DFT results

r2SCAN+U with spin-orbit coupling predicts that chromium(III) fluoride (space group R-3c, No. 167) has a canting angle of 4.68 ° and a weak moment per magnetic atom of 0.240 μB.